r2SCAN meta-GGA predicts that Ba3 O9 Sc1 Ti2 (P-3m1) has a volumetric mass density of 5.754 g/cm3, a mean nearest-neighbour distance of 2.153 Å, an a-axis lattice constant of 5.743 Å, a unit cell dimension c of 7.038 Å and a mean bond length between the Ti site and its 6 nearest neighbours of 1.989 Å.